First-principles data

Task: estimate the PBEsol + non-self-consistent spin-orbit coupling on rescaled r2SCAN geometries result for a freestanding (110) thin film (t = 1.17 nm) of Ta in Im-3m, No. 229 (5 atomic layers thick, top surface covered by an ordered oxygen overlayer at 6.5 atoms nm⁻², T = 300 K, current ∥ [1-1-1]) (remark: not checked against measurements).
Answer: conductance per unit width in the ballistic limit (Fermi energy shifted by -0.2 eV) 15.4 G₀/nm, conductance per unit width in the ballistic limit (Fermi energy shifted by -0.1 eV) 15.5 G₀/nm, conductance per unit width in the ballistic limit (Fermi energy shifted by +0.1 eV) 15.0 G₀/nm and conductance per unit width in the ballistic limit (Fermi energy shifted by +0.2 eV) 14.2 G₀/nm

Q: What does PBEsol on rescaled r2SCAN geometries give for a freestanding (10-10) thin film (t = 1.12 nm) of MoP in P-6m2, No. 187 (8 atomic planes, asymmetric terminations, P-terminated upper surface with an ordered array of 9.7 F adatoms per nm², 300 K, current parallel to [1-210]) (remark: not checked against measurements)?
A: The conductance per unit width in the ballistic limit (Fermi energy shifted by -0.2 eV) is 8.87 G₀/nm, the conductance per unit width in the ballistic limit (Fermi energy shifted by -0.1 eV) is 8.23 G₀/nm, the conductance per unit width in the ballistic limit (Fermi energy shifted by +0.1 eV) is 8.20 G₀/nm and the conductance per unit width in the ballistic limit (Fermi energy shifted by +0.2 eV) is 8.46 G₀/nm.

Task: estimate the RPBE on rescaled r2SCAN geometries result for a freestanding (100) thin film (t = 3.04 nm) of Rh in Fm-3m, No. 225 (number of atomic layers: 16, T: 300 K, transport axis: [001]) (remark: not checked against measurements).
Answer: ballistic conductance per unit width G/W 73.0 G₀/nm, ballistic conductance per unit area 1.84 ×10¹⁵ S/m², (G_bal/A)/(G_bal/A)_bulk 0.788 and conductivity relative to bulk at the same constant relaxation time 0.630

Q: What does PBEsol + non-self-consistent spin-orbit coupling on rescaled r2SCAN geometries give for a freestanding (111) thin film (t = 0.73 nm) of Mo in Im-3m, No. 229 (number of atomic layers: 8, T: 300 K, transport axis: [1-21]) (remark: not checked against measurements)?
A: The conductance per unit width in the ballistic limit (Fermi energy shifted by -0.2 eV) is 6.89 G₀/nm, the conductance per unit width in the ballistic limit (Fermi energy shifted by -0.1 eV) is 7.10 G₀/nm, the conductance per unit width in the ballistic limit (Fermi energy shifted by +0.1 eV) is 4.49 G₀/nm and the conductance per unit width in the ballistic limit (Fermi energy shifted by +0.2 eV) is 4.52 G₀/nm.